When AuSbO2 (R-3m, #166) (under biaxial strain of -2% in the (0001) plane) is calculated with r²SCAN, the strain energy is 5.007 meV per atom and the mean in-plane stress σ_∥ (positive = tensile) is -2.179 GPa. We ran EAM (force field) on PdNiAu6 (I4/mmm, #139) (under biaxial strain of +2% in the (001) plane) and found that its strain energy is 3.133 meV per atom and its mean in-plane stress σ_∥ (positive = tensile) is 1.442 GPa.